Simulation summary

| crystal | case | functional | remark | Em(Ti_Ru–V_Ru) along [2-1-10] [eV] | Em(Ti_Ru–V_Ru) along [01-10] [eV] |
|---|---|---|---|---|---|
| Ti diffusion along the coincidence interface of Ru(0001) with Ti-terminated TiN(111) | 16:13 coincidence cell, rotation angle 13.9°, TiN strained by 0.3% and 0.3% | GGA-PBEsol | the same calculation in r2SCAN missed its lab check; an idealized interface | 2.57 | 2.57 |